Computed values

## aqueous species FeI(H2O)5⁺, quintet complex with an octahedral structure
B3LYP-D4/C-PCM with no outer waters results
iron–iodine bond length: 2.817 Å
distance from Fe to the nearest coordinated water oxygen: 2.150 Å
Fe–H2O bond length (max): 2.186 Å